{"compound": "monoclinic VZrO4", "space_group": "C2/m, No. 12", "method": "r2SCAN+U", "pressure derivative of the highest mode frequency [cm-1/GPa]": 4.8, "−∂ln ν/∂ln V for the topmost phonon mode": 0.74, "elastic bulk modulus [GPa]": 137}
{"compound": "tetragonal NiAg2Ba2O2Se2", "space_group": "I4/mmm, No. 139", "method": "r2SCAN", "pressure derivative of the highest mode frequency [cm-1/GPa]": 6.4, "−∂ln ν/∂ln V for the topmost phonon mode": 1.17, "lowest mode Grüneisen constant from 50 cm-1 upwards": 0.71, "elastic bulk modulus [GPa]": 65}
{"compound": "cubic Ti4P3", "space_group": "I-43d, No. 220", "method": "r2SCAN", "pressure derivative of the highest mode frequency [cm-1/GPa]": 3.9, "−∂ln ν/∂ln V for the topmost phonon mode": 1.51, "lowest mode Grüneisen constant from 50 cm-1 upwards": 0.7, "elastic bulk modulus [GPa]": 158}
{"compound": "Zr5GaSn3", "space_group": "P63/mcm", "method": "r2SCAN", "pressure derivative of the highest mode frequency [cm-1/GPa]": 3.0, "−∂ln ν/∂ln V for the topmost phonon mode": 1.40, "lowest mode Grüneisen constant from 50 cm-1 upwards": 0.6, "elastic bulk modulus [GPa]": 114}
{"compound": "triclinic Co(C2H8N2)(C2O4)", "space_group": "P-1, No. 2", "method": "r2SCAN+rVV10", "pressure derivative of the highest mode frequency [cm-1/GPa]": 0.0, "−∂ln ν/∂ln V for the topmost phonon mode": 0.00, "elastic bulk modulus [GPa]": 27}
{"compound": "hexagonal Sb2Te", "method": "r2SCAN+rVV10", "pressure derivative of the highest mode frequency [cm-1/GPa]": -0.2, "−∂ln ν/∂ln V for the topmost phonon mode": -0.04, "lowest mode Grüneisen constant from 50 cm-1 upwards": -0.2, "elastic bulk modulus [GPa]": 31}
{"compound": "rhombohedral SnMgBi2O6", "space_group": "R3, No. 146", "method": "r2SCAN", "pressure derivative of the highest mode frequency [cm-1/GPa]": 6.4, "−∂ln ν/∂ln V for the topmost phonon mode": 0.87, "lowest mode Grüneisen constant from 50 cm-1 upwards": -0.51, "elastic bulk modulus [GPa]": 89}
{"compound": "AlV3O9", "space_group": "C2/c", "method": "r2SCAN", "pressure derivative of the highest mode frequency [cm-1/GPa]": 3.8, "−∂ln ν/∂ln V for the topmost phonon mode": 0.18, "lowest mode Grüneisen constant from 50 cm-1 upwards": -1.7, "elastic bulk modulus [GPa]": 48}